Within transition-state theory on RPBE with PBEsol's prefactor, a single silver adatom at the B-type step edge, with its triangular microfacet, on platinum (111) (remark: the same calculation in r2SCAN+rVV10 missed its lab check on barriers; the program warned about an electronic state) is found to have a rate constant k(25 °C) per path for terrace hops of 4.7e+10 s⁻¹. V_O with NH added, near the amorphous SiO2/amorphous InGaZnO4 interface (depth in a-InGaZnO4 = 2.2 Å, relative to interface 1) was studied in HSE (remark: one site in one model; the passivant doesn't stay bonded at the defect; the defect moves or rebonds away from this site; this method missed its lab check), where its A_iso(14N) of the atom with the highest spin population, q = +3 equals 35.5 MHz. The reaction Sb(CH3)3(g) → Sb(CH3)2* + CH3* (dissociative adsorption) at two atoms of one trimer (bare As and bare As) on clean GaAs(111)B(2×2) slab (surface supercell of 1.66 nm²) was studied in rev-vdW-DF2//r²SCAN+rVV10 (remark: not checked against measurements; other bonds change too), where its reaction energy relative to the separated reactants equals 0.51 eV. Within r²SCAN, an O atom (bonded to 4 In at 2.09 to 2.33 Å) in amorphous In-Zn-O with In:Zn = 1:1 (defect-free, melt-quenched sample 7) (remark: such values missed their lab check; a learned potential made the glass) is found to have a ¹⁷O C_Q of -1.60 MHz and an EFG asymmetry parameter η of 0.47. Within PBEsol on HSE06 geometries, an O vacancy (charge 0; 1.0 Å into the amorphous InGaZn4O7 from the interface; nearest its centre are Ga at 1.7 Å, Zn at 1.7 Å and O at 2.9 Å) in a stack of a-Al2O3/a-InGaZn4O7 stack (remark: atoms' shifts narrowly missed their lab check; one small model of the interface; includes a wider rearrangement of the stack; atoms move off their sites) is found to have a defect-induced initial-state ΔE_B(Ga 2p) for one atom at a distance of 1.7 Å from the defect center of -0.08 eV, a defect-induced initial-state ΔE_B(Zn 2p) for one atom at a distance of 1.7 Å from the defect center of 0.83 eV, a defect-induced ΔE_B(O 1s) (initial state, one atom 2.9 Å from the defect center, lower of 2 distinct values there) of -0.10 eV, an initial-state ΔBE(O 1s) due to the defect (single atom, higher ΔBE of 2 site types 2.9 Å from defect center) of 0.11 eV, a defect-induced initial-state ΔE_B(O 1s) for one atom at a distance of 3.0 Å from the defect center of -0.17 eV and a defect-induced initial-state O 1s binding-energy shift for one atom 3.1 Å from the defect center (3rd highest value among 3 site types at that distance) of 0.16 eV. The Li_Ga–Ge_Ga pair in alpha-GaN (net spin moment: 2 μB for charge +1, 1 μB for charge 0) was studied in DD-r²SCAN (remark: such values missed their lab check), where its vertical emission energy for radiative electron capture at charge state +1 equals 2.41 eV and its vertical valence-band-to-defect transition energy, initial charge +1 equals 1.28 eV. Within ωB97M-V/SMD//B3LYP-D4, the aqueous cleavage of the Ge-Si bond of GeH-Si at a corner of a ten-atom cage cut from silicon and capped with H, as on a (111) face, with Si elsewhere (a cluster model of SiGe) by OH⁻ (explicit solvation by 3 extra waters, 1 molar etchant, direct channel, not via an adduct) (remark: this method missed its lab check) is found to have an E(TS1) − E(separated reactants), Ge–O made and Ge–Si broken of 55.0 kJ mol⁻¹. An O atom (bonded to 2 In and 1 Ga; 3.23 Å from the defect) at an O vacancy (charge +2; the missing O was bonded to 1 In, 1 Ga and 2 Zn; nearest metals In at 2.2 Å, Zn at 2.3 Å, Ga at 2.5 Å, Zn at 2.6 Å and In at 3.6 Å) in amorphous multicomponent oxide with In, Ga and Zn cations in a mole ratio of 3:2:1 was studied in r²SCAN (remark: not checked against measurements; a learned potential made the glass; includes a lasting rearrangement of the glass; without the cell's charged background, about 0.2 eV higher per unit of positive charge; with the core hole its sign may differ), where its initial-state chemical shift of the O 1s binding energy from its mean in the defect-free film equals 0.50 eV and its initial-state chemical shift of the O 1s XPS binding energy from the same atom's defect-free value equals 0.17 eV.